First-principles data

Cs1 F2 Tl1 [Amm2] by DFT (PBEsol) (remark: without LO-TO splitting) -> highest optical phonon frequency at Γ 244 cm⁻¹
Ge2 Ni1 Pt1 Ti2 [R3m] by DFT (PBEsol) (remark: without LO-TO splitting) -> highest optical phonon frequency at Γ 295 cm⁻¹
Al3 Ti4 [P6/mmm] by SevenNet-0 (machine-learned potential) (remark: without LO-TO splitting) -> highest optical phonon frequency at Γ 480 cm⁻¹
F2 Xe1 [I4/mmm], at 8 GPa by MACE-MPA-0+D3(BJ) (machine-learned potential) (remark: without LO-TO splitting) -> highest optical phonon frequency at Γ 486 cm⁻¹
Na4 O5 S1 [I4] by DFT (PBEsol) (remark: without LO-TO splitting) -> highest optical phonon frequency at Γ 894 cm⁻¹
Co1 Cu1 Pd2 Sn4 [P3m1] by PET-OMat-S (machine-learned potential) (remark: without LO-TO splitting) -> highest optical phonon frequency at Γ 223 cm⁻¹
As1 Mg2 P3 Pb2 [C2] by PET-MAD-S 1.6 (machine-learned potential) (remark: without LO-TO splitting) -> highest optical phonon frequency at Γ 351 cm⁻¹
GeGa2S4 [C2/m] by PET-MAD-S 1.6 (machine-learned potential) (remark: without LO-TO splitting) -> highest optical phonon frequency at Γ 421 cm⁻¹